DFT results

tetrakis(dimethylamido)hafnium adsorbed on bare Ni(111), coverage 1.20 per nm², intact / r²SCAN+rVV10 / shortest interfacial Hf-Ni bond, adsorbate Hf to substrate Ni 2.74 Å / shortest interfacial N-Ni bond, adsorbate N to substrate Ni 1.98 Å / largest change in Hf–N bond distance upon adsorption 0.255 Å / largest change in C–N bond distance upon adsorption 0.016 Å
non-crystalline Si4O5N2, one H2 molecule, at one cell's lowest site, centred 2.83 Å from the nearest atom of the undisturbed glass, closest contact H to O 2.67 Å, at rest / r²SCAN+rVV10 (remark: a learned potential made the glass) / QTAIM charge of the molecule 0.01 e / molecular bond length 0.747 Å / greatest distance moved by any atom of the glass 0.04 Å / glass deformation energy E_def 0.00 eV
monoclinic ZrO2, Ru-on-Zr substitution (Ru(Zr)), net spin 3 μB at charge +1 and 2 μB at charge 0 / DFT (r2SCAN) (remark: such energies were too low in their lab check) / vertical photoluminescence energy for electron capture at charge +1 1.92 eV / vertical photoionization energy for electron emission from charge state 0 3.36 eV
phosphosilicate glass with one P to eight Si (modelled as Si32P4O74), reaction Si-O + H2 → Si-H + H-O of one molecule with one Si-O bond, at one 1.62 Å bond picked as typical, with the attacked Si bonded to 4 O, and the leaving O to 2 Si at an angle of 137° to the bond, with the molecule beside it, before it reacts / r²SCAN+rVV10 (remark: the glass is a bond-switching model) / interatomic distance from the attacked Si center to the leaving-group O 1.63 Å / Si(attacked)–H(attacking, from the molecule) distance 4.12 Å / attacking hydrogen–transferred hydrogen separation 0.75 Å / O(leaving)–H(transferred) distance 4.35 Å
alpha-Al2O3, P-on-O substitution (P(O)), net spin 1 μB at charge +2 and 0 μB at charge +1, in a metastable form at charge +1 / DD-r²SCAN (remark: one charge is never the lowest (negative U)) / (2+/+) charge transition level above the VBM 3.86 eV / (2+/+) charge transition level below the CBM 6.29 eV
gaseous Zn2(C8H18NO)2(Et)2 in the saturated vapor over solid Zn2(C8H18NO)2(Et)2 (C8H18NO has SMILES CC(CC(C)(C)[O-])N(C)C), molecular crystal, space group P-1, 1 formula unit per primitive cell / rev-vdW-DF2 (remark: this method missed its lab check on differences between like compounds; melting and decomposition are ignored; this method overstates metal-organics' vapor pressures, on average over tenfold; this functional's sublimation energies depend on the pseudopotentials) / vapour-phase mole fraction at the temperature where the vapour pressure reaches 1 Torr 0.95
gas-phase reaction Zn(C2H5)2 + HCOOH → Zn(C2H5)(HCOO) + C2H6 / PBE0-D3(BJ)//ωB97X-D3(BJ) / enthalpy change of the reaction at 298 K -130.7 kJ/mol
gas-phase dissociative ionization e⁻ + PH2(NEt2) → PH(NEt2) + H⁺ + 2 e⁻ / B2GP-PLYP-D3(BJ)//ωB97X-D3(BJ) (remark: not checked against measurements) / thermodynamic threshold (T = 0 K) 16.57 eV
InGaZnO4 (amorphous, low density, 5.53 g/cm³), Zn atom (bonded to 4 O; 3.72 Å from the defect) at an O vacancy (charge 0; the missing O was bonded to 1 Ga and 3 Zn; nearest metals Zn at 1.7 Å, Ga at 1.8 Å, Zn at 2.2 Å, Zn at 3.3 Å and Zn at 3.5 Å) / LAK on r²SCAN geometries (remark: such values missed their lab check; a learned potential made the glass; the sign means little, as η is near 1) / electric quadrupole interaction constant C_Q(⁶⁷Zn) 28.0 MHz
clean RuAl(110), surface Ru atom (bonded to 6 Al and 4 Ru, and to Cl of the adsorbate; 0.1 Å above the adsorbate-free surface's top heavy atom; one of 3 alike) beside reacted GeCl4 (split into ClGe (on Ru) and 3 × Cl (on Al and Ru)), coverage 1.00 per nm² / r²SCAN ΔSCF on r²SCAN+rVV10 geometries (remark: its lab check passed, but had no case like this; other products may be lower) / ΔBE(Ru 3d5/2) vs. the substrate peak 0.03 eV / initial-state component of the Ru 3d5/2 binding energy shift with respect to the substrate line 0.17 eV / ΔBE_final(Ru 3d5/2) vs. substrate peak -0.14 eV
amorphous In-Ga-Zn oxide (In:Ga:Zn = 2:2:1), Zn atom (bonded to 5 O; 3.69 Å from the defect) at interstitial H (charge -1; as H on metal; nearest metals Ga at 1.8 Å, Zn at 1.9 Å, In at 2.0 Å, Ga at 3.3 Å and Zn at 3.7 Å) / LAK on r²SCAN geometries (remark: such values missed their lab check; a learned potential made the glass; usually not the lowest form at this charge) / electric quadrupole interaction constant C_Q(⁶⁷Zn) 8.9 MHz
gas-phase dissociative ionization e⁻ + SiH3(tBu) → SiH2(tBu)⁺ + H + 2 e⁻ / ωB97M-V//ωB97X-D3(BJ) (remark: not checked against measurements) / thermodynamic threshold (T = 0 K) 10.70 eV
gas-phase reaction WCp2H2 + NH3 → WCp2H(NH2) + H2 / transition-state theory on r²SCAN-D4//PBE0-D3(BJ) (remark: not checked against measurements; the barrier from the reactants' complex may be much higher) / common logarithm of the pseudo-unimolecular rate constant in s⁻¹ at 200 °C with the co-reactant at 100 Pa -22.7 / common logarithm of the pseudo-unimolecular rate constant in s⁻¹ at 300 °C with the co-reactant at 100 Pa -18.2 / common logarithm of the pseudo-unimolecular rate constant in s⁻¹ at 400 °C with the co-reactant at 100 Pa -15.0
MnO2⁺ + Cl + 2e⁻ channel in electron ionization of gaseous MnO2Cl / r²SCAN-D4//ωB97X-D3(BJ) (remark: not checked against measurements; the double hybrid and the other functionals disagree; a ground state's spin is unsure) / thermodynamic threshold (T = 0 K) 13.63 eV
polar orthorhombic (Pca21) ZrO2 with Sr on 6.25% of the cation sites and compensating vacancies on 3.12% of the O sites, (111) film at -2% biaxial strain, one quasi-random Zr30Sr2O62 cell / r²SCAN+rVV10 (remark: not checked against measurements) / cell parameter a 5.253 Å / b lattice parameter 5.042 Å / unit-cell parameter c 5.113 Å
amorphous mixed oxide of indium, gallium and zinc in the atomic proportions 1:3:6, O atom (bonded to 1 Ga and 2 Zn; 3.16 Å from the defect) at an O vacancy (charge 0; the missing O was bonded to 1 In, 2 Ga and 1 Zn; nearest metals Ga at 1.7 Å, Ga at 1.7 Å, Zn at 1.8 Å, In at 2.7 Å and Ga at 3.2 Å) / HSE06 on r²SCAN geometries (remark: such values missed their lab check; a learned potential made the glass) / ¹⁷O C_Q 5.57 MHz
low quartz (SiO2), Er-on-Si substitution (Er(Si)), with the pure elements as reservoirs / rev-vdW-DF2 with HSE06 band edges (remark: not converged with the cell's size; the guest's 4f shell is frozen; not checked against measurements) / formation energy for E_F in the middle of the band gap 0.84 eV / equilibrium charge state for a mid-gap Fermi level -1 e
SiH2OC(CH3)(CHC(CH3)(O))(a) → SiHOC(CH3)(CHC(CH3)(O))(a) + H(a) on ruthenium(0001) / rev-vdW-DF2 / d_TS(Si-H), breaking bond 2.28 Å / rigid-slab imaginary frequency at the first-order saddle point, given as a positive number 383 cm⁻¹ / net QTAIM charge on the adsorbate in the transition state -0.43 e / ZPE(TS) − ZPE(reactant state) -0.05 eV
α-AlF3(11-20) surface, reaction Al* + F* + HNMe2(g) → Al(NMe2)* + HF(g) at a top Al atom (originally bonded to 5 F), 1.39 nm² cell / r²SCAN+rVV10 (remark: not checked against measurements) / ΔE of ligand uptake 0.68 eV
reaction MoF6(g) + 3 chd(g) → Mo(s) + 3 C6H6(g) + 6 HF(g), chd: 1,3-cyclohexadiene / ωB97M(2) with measured sublimation enthalpies (remark: the same calculation in ωB97M-V missed its lab check) / heat of reaction at 298 K (ΔH) -0.98 eV
gaseous CH2BrI⁻, doublet, in loosely held pieces, anion of: bromoiodomethane / ωB97X-D3(BJ) / Hirshfeld N_α − N_β for the Br atom 0.16 / Hirshfeld N_α − N_β for the I atom 0.01
Ti(HBr)NBr on the N/Ti-terminated (100) surface of TiN / rev-vdW-DF2 / nearest-neighbour Ti_ads–N_surf distance 2.00 Å / shortest Ti(adsorbate)–Ti(surface) bond length 2.75 Å / nearest-neighbour Br_ads–Ti_surf distance 2.82 Å / nearest-neighbour N_ads–Ti_surf distance 1.89 Å / maximum Ti–Br bond distance in the adsorbate 2.60 Å / length of the Br–H bond in the adsorbed state 1.54 Å
gas-phase EI fragmentation pathway CF2I + e⁻ → CFI + F⁺ + 2e⁻ / CCSD(T)//ωB97X-D3(BJ) (remark: not checked against measurements) / thermodynamic threshold (T = 0 K) 21.38 eV
interstitial Mg atom in phosphosilicate glass with P/Si ratio 1/8, charge +1, mean over cells' lowest sites / DFT (r2SCAN) (remark: this method missed its lab check; the glass is a bond-switching model; an electronic state is unsure) / nearest-neighbor distance of Mg 1.93 Å
breakdown of SiF3CH3 already adsorbed on iridium (111) into CH3* and SiF3* / rev-vdW-DF2 (remark: a much lower path may exist; DFT didn't follow the whole path) / d_TS(C-Si), breaking bond 2.00 Å / rigid-slab imaginary frequency at the first-order saddle point, given as a positive number 106 cm⁻¹ / net QTAIM charge on the adsorbate in the transition state -0.07 e / ZPE(TS) − ZPE(reactant state) -0.04 eV
an isolated pair of neutral K and Cr atoms, lowest electronic state found, positive if the Cr end is positive / scalar-relativistic r²SCAN / permanent dipole moment (PDM) at R = 0.5 Å -1.06 D / permanent dipole moment (PDM) at R = 0.6 Å 0.96 D / permanent dipole moment (PDM) at R = 0.7 Å 2.73 D / permanent dipole moment (PDM) at R = 0.8 Å 1.71 D / permanent dipole moment (PDM) at R = 0.9 Å 1.53 D / permanent dipole moment (PDM) at R = 1 Å 0.82 D
Al adatom on Al/Mo-terminated A15 Mo3Al(100), ideal cut, lowest-energy termination / RPBE + transition-state theory with r²SCAN vibrations (remark: the same calculation in r2SCAN missed its lab check on pure metals' adatoms; this ideal face wouldn't be stable in equilibrium) / log₁₀ defect diffusivity (cm²/s) at 300 °C along the slower of two perpendicular in-plane axes -11.5
one Pd atom on free-standing graphene with a Stone-Wales defect / r²SCAN+rVV10 (remark: this method missed its lab check; the highest hop lies on one face, not in the crossing) / ΔE_TS for atom permeation, referenced to the gas-phase atom 2.58 eV / ΔE_TS for passing through the sheet (ref. bulk Pd) 7.02 eV / E_TS for penetration vs. adatom on the pristine sheet 4.10 eV
reaction cyclo[CCCHCHCH]* → CCHCHCHC* on Si/Ti-terminated C54-TiSi2(131) (axes a < b < c) / RPBE//rev-vdW-DF2 / E_TS − E_IS, with the adsorbed reactant as initial state 1.60 eV
amorphous In2O3 (a-In2O3), In atom (bonded to 6 O; 3.66 Å from the defect) at an O vacancy holding one H (charge -1; as H on metal; the missing O was bonded to 3 In; nearest metals In at 1.4 Å, In at 1.9 Å, In at 2.3 Å, In at 3.1 Å and In at 3.8 Å) / LAK on r²SCAN geometries (remark: such values missed their lab check, which had only other elements; a learned potential made the glass; metals trap two of the electrons, and in HSE06 such forms are almost never as stable as charge +1; the sign means little, as η is near 1) / ¹¹⁵In NQCC (C_Q) 117 MHz
MoP (P-6m2, No. 187), freestanding (0001) thin film (t = 1.11 nm), 7 atomic layers, both faces Mo-terminated, 300 K, current along [1-100] / PBEsol on rescaled r²SCAN geometries (remark: not checked against measurements) / width-normalized ballistic conductance at ΔE_F = -0.2 eV 11.9 G₀/nm / width-normalized ballistic conductance at ΔE_F = -0.1 eV 11.5 G₀/nm / width-normalized ballistic conductance at ΔE_F = +0.1 eV 9.44 G₀/nm / width-normalized ballistic conductance at ΔE_F = +0.2 eV 9.28 G₀/nm
gas-phase dissociative ionization e⁻ + MgEtCl → MgCl⁺ + C2H5 + 2 e⁻ / CCSD(T)//ωB97X-D3(BJ) (remark: not checked against measurements) / thermodynamic threshold (T = 0 K) 10.15 eV